First-principles data

[r²SCAN+rVV10] a shorted capacitor of tetragonal (P4mm) BaTiO3 (001) on SrO-ended SrRuO3(001) and under Au(001), 17 cation planes thick, ending in TiO2, cubic perovskite SrRuO3 and fcc Au strained to fit the film, abrupt single-domain model, polarized away from the top interface, reached by spontaneous reversal from the opposite polarity, at the interface that the polarization points toward (remark: not checked against measurements): areal number density of film Ti to electrode O contacts = 6.4 per nm², d_min(Ti_film–O_electrode) = 1.81 angstrom, average contact length d_avg from titanium in the film to oxygen in the electrode = 1.81 angstrom, areal number density of film O to electrode Sr contacts = 25.4 per nm², d_min(O_film–Sr_electrode) = 2.84 angstrom, average contact length d_avg from oxygen in the film to strontium in the electrode = 2.84 angstrom